Calculated properties

Q: What does DD-PBE0 on HSE06 geometries give for a vacant C site neighboring F at the C position (Va_C–F_C) in 4H-SiC (4H polytype, charge +2, spin 1/2, on the quasi-cubic site of C and the quasi-cubic site of C, about C1 symmetry, nucleus: Si with 3 C at 1.87 to 1.90 Å and 1 Si at 2.65 Å, with the most spin)?
A: The net spin within the atom's Voronoi cell is 0.251 electrons.

Q: What does DD-PBE0 on HSE06 geometries give for P at the Si position neighboring O at the N position (P_Si–O_N) in β-Si3N4 (charge +1, spin 1/2, on the N site with 3 Si at a mean 1.73 Å, about Cs symmetry, nucleus: Si with 4 N at 1.72 to 1.78 Å, 3.07 Å from the atom with the most spin, mean of 2 alike) (remark: this charge is never the stable one)?
A: The net spin within the atom's Voronoi cell is 0.008 electrons.

Q: What does HSE give for C on O's site in alpha-quartz SiO2 in P3221 (charge 0, spin 1, about C1 symmetry, nucleus: Si with 3 O at 1.61 to 1.62 Å and 1 C at 1.79 Å, 1.79 Å from the atom with the most spin, the lower in isotropic coupling's size of 2 such)?
A: The net spin within the atom's Voronoi cell is 0.044 electrons, the site-projected net spin of s character (PAW sphere) is -0.006 electrons, the l = 1 component of the spin population in the atom's PAW sphere is -0.004 electrons and the d-orbital spin population in the atom's PAW sphere is 0.018 electrons.

Task: estimate the r2SCAN on HSE06 geometries result for B on Si's site next to interstitial C in diamond cubic Si in Fd-3m (charge 0, spin 1/2, about C2v symmetry, nucleus: Si with 1 C at 1.87 Å and 3 Si at 2.34 to 2.44 Å, 1.87 Å from the atom with the most spin, mean of 2 alike).
Answer: net spin within the atom's Voronoi cell 0.005 electrons

Task: estimate the HSE result for the Ti interstitial (Ti_i) in m-HfO2 (charge +1, spin 1/2, about Ci symmetry, nucleus: Ti with 6 O at 2.02 to 2.52 Å and 2 Hf at 2.51 Å, part of the defect and with the most spin).
Answer: net spin within the atom's Voronoi cell 0.697 electrons, site-projected net spin of s character (PAW sphere) 0.010 electrons, l = 1 component of the spin population in the atom's PAW sphere 0.005 electrons and d-orbital spin population in the atom's PAW sphere 0.632 electrons

Task: estimate the r2SCAN on HSE06 geometries result for the Fe interstitial (Fe_i) in wurtzite GaN in P63mc, hexagonal (charge +2, spin 2, about Cs symmetry, nucleus: Ga with 4 N at 1.89 to 2.06 Å and 1 Fe at 2.52 Å, 2.52 Å from the atom with the most spin, mean of 2 alike).
Answer: net spin within the atom's Voronoi cell -0.001 electrons

Task: estimate the PBEsol on HSE06 geometries result for the H interstitial neighboring P at the Si position (H_i–P_Si) in zinc-blende Si0.5Ge0.5 (an ordered alloy, charge +1, spin 1/2, about C3v symmetry, nucleus: Ge with 4 Si at 2.39 to 2.40 Å, 3.62 Å from the atom with the most spin, mean of 3 alike) (remark: this charge is never the stable one).
Answer: net spin within the atom's Voronoi cell 0.023 electrons